## Ca9In4(101) surface in I4/m, No. 87, 14.7 Å thick
PBEsol results
DOS within ~0.2 eV of EF: 0.781 states/eV per atom

## VPd5Au2(100) surface in I4/mmm, No. 139, 3.9 Å thick
PBEsol results
DOS within ~0.2 eV of EF: 1.005 states/eV per atom

## YPdGe2 in P21/m, (110) surface, 8.6 Å film
PBEsol results
DOS within ~0.2 eV of EF: 0.496 states/eV per atom

## Hf5MoRu4(110) surface in P4/mmm, No. 123, 9.1 Å thick
r2SCAN results
DOS within ~0.2 eV of EF: 0.834 states/eV per atom